According to DFT (LDA), nickelphosphide (Ni3P) (-2.4% uniaxial strain along [001]) has a density of states within about 0.4 eV of the Fermi level of 0.662 states/eV per atom.

According to MACE-MPA-0 (machine-learned potential), HgPb3Se2Te2 (Cmmm) has a shear modulus (Hill average) of 10.14 GPa, a Young's modulus (Hill average) of 27.89 GPa, a Poisson's ratio (Hill average) of 0.376, a longitudinal speed of sound in a polycrystal of 2.509 km/s, a transverse speed of sound in a polycrystal of 1.120 km/s and an elastic Debye temperature of 118.8 K.

According to DFT (r2SCAN), VMo3S7Se (Cm) (-1% uniaxial strain along [001]) has a density of states within about 0.4 eV of the Fermi level of 0.287 states/eV per atom.

At the RPA@r2SCAN level, RuSn2 (P4/mmm) shows an energy of formation of -0.16 eV/atom.

At the BEEF-vdW level, lithium scandium bismuth oxide (LiSc2BiO6) (R3) (-1.5% biaxial strain in the (0001) plane) (remark: doubtful) shows a mean electron mass of 0.80 m_e.

At the WC level, sodium actinium osmium selenide (NaAc2OsSe6) (Fm-3m) shows a theoretical band gap of 0.00 eV.

According to HSEsol, Sc2Se3 (Fddd) (-1% biaxial strain in the (001) plane) has a theoretical band gap of 1.29 eV. Experimentally, unstrained Sc2Se3 (Fddd) has a band gap of 2.13 eV.

According to PET-OMAD-S (machine-learned potential), InSbTe2 (Imma) has a volume of 30.0 Å³/atom.